Computed values

r2SCAN predicts that CoIn₂/β-Ga₂O₃ (100) has an interfacial energy γ of 1.01 J/m2.

r2SCAN predicts that Dy/3C-SiC (100) has an interfacial energy γ of 0.80 J/m2.

r2SCAN gives W on 3C-SiC(001) an interfacial energy γ of 2.38 J/m2.

r2SCAN gives ScSi on GaN(10-10) an interfacial energy γ of 0.33 J/m2.

r2SCAN predicts that Sc₃CoC₄/Ge (110) has an interfacial energy γ of 0.18 J/m2.

r2SCAN predicts that YS/CdSe (101̄0) has an interfacial energy γ of -0.74 J/m2.

r2SCAN predicts that ZrIr2 on 3C-SiC(110) has an interfacial energy γ of 1.18 J/m2.

r2SCAN predicts that Cr₃Si/Si (100), with La segregation has an interfacial energy γ of 1.40 J/m2.

r2SCAN predicts that VIr on Si(110) has an interfacial energy γ of 0.32 J/m2.

r2SCAN gives YPd₃/GaN (0001̄) an interfacial energy γ of 1.15 J/m2.

r2SCAN predicts that RuB₂/AlGaSb₂ (001) has an interfacial energy γ of 1.06 J/m2.

r2SCAN gives ErPt₂/AlN (0001̄) an interfacial energy γ of 1.58 J/m2.

r2SCAN gives CoZn13 on SiGe(110) an interfacial energy γ of 0.75 J/m2.

r2SCAN gives ScNi₂/GaP (100) an interfacial energy γ of 0.01 J/m2.

r2SCAN gives TaIr on Ge(001) an interfacial energy γ of 1.35 J/m2.

r2SCAN gives LaSn₃/Ga₂AsSb (110) an interfacial energy γ of 0.14 J/m2.

r2SCAN gives VIr3 on c-BN(110) an interfacial energy γ of 4.02 J/m2.

r2SCAN gives NiSi/Si (111), with P segregation an interfacial energy γ of 1.02 J/m2.

r2SCAN predicts that RhGe/3C-SiC (100) has an interfacial energy γ of 1.33 J/m2.

r2SCAN predicts that Na on GaP(001) has an interfacial energy γ of -0.07 J/m2.

r2SCAN gives Pd₃P/4H-SiC (0001) an interfacial energy γ of 1.06 J/m2.

r2SCAN predicts that VPd₂/α-Ga₂O₃ (112̄0) has an interfacial energy γ of 1.30 J/m2.

r2SCAN predicts that NiSb₂/AlN (0001̄) has an interfacial energy γ of 2.03 J/m2.

r2SCAN gives LaCu2 on Si(001) an interfacial energy γ of -0.51 J/m2.

r2SCAN gives CaMg₂/4H-SiC (0001) an interfacial energy γ of 1.31 J/m2.

r2SCAN predicts that TiNi₂Ga/6H-SiC (0001̄) has an interfacial energy γ of 1.79 J/m2.

r2SCAN gives WGe₂/ZnO (0001̄) an interfacial energy γ of 1.46 J/m2.

r2SCAN gives Lu/AlGaSb₂ (001) an interfacial energy γ of -1.71 J/m2.

r2SCAN gives Tl/GaN (101̄0) an interfacial energy γ of 1.55 J/m2.

r2SCAN predicts that NiSi₂/Si (100), with Bi segregation has an interfacial energy γ of 0.97 J/m2.

r2SCAN predicts that YAu/GaN (0001) has an interfacial energy γ of 1.00 J/m2.

r2SCAN predicts that Zr5Ge3 on ZnTe(001) has an interfacial energy γ of 0.26 J/m2.